DFT results

NiAs-type FeTe by r2SCAN => DOS within ~0.4 eV of EF 0.799 states/eV per atom, spin polarization near EF -38.64 %, maximum spin magnetic moment on a single atom 2.259 Bohr magnetons [lab value: FeTe (P4/nmm): ordered moment 2 μB (for Fe)]
LaGe2 (No. 191) by PBE+D3(BJ) => DOS within ~0.4 eV of EF 0.602 states/eV per atom
WAlN2 (P3m1) by r2SCAN => DOS within ~0.4 eV of EF 0.554 states/eV per atom
HfZrTi2Si4 (Pm), 1 + 1 superlattice by PBE => DOS within ~0.4 eV of EF 0.376 states/eV per atom
Zn2C2Co3Ni3 (R-3m), 1 + 1 superlattice by revPBE => DOS within ~0.4 eV of EF 0.764 states/eV per atom
TaNbSi4 (No. 22) by PBE => DOS within ~0.4 eV of EF 0.316 states/eV per atom
PtNiRu2GeSi3 (No. 6), 1/1 superlattice by PBE => DOS within ~0.4 eV of EF 0.297 states/eV per atom
NiRu2 (No. 164) by r2SCAN => DOS within ~0.4 eV of EF 1.251 states/eV per atom